4H-SiC (P63mc), Au on Si's site, 4H polytype, hexagonal (h) Si site, charge -1, 2 unpaired electrons by HSE06 (remark: its small supercell probably lowers the symmetry; from a small supercell, whose images affect the defect strongly; the force constants are rough) -> Au–C stretching force constant for the nearest C atom 8.8 eV/Å², k_stretch(Au–C) for the 2nd–4th closest C atoms to Au 7.4 eV/Å²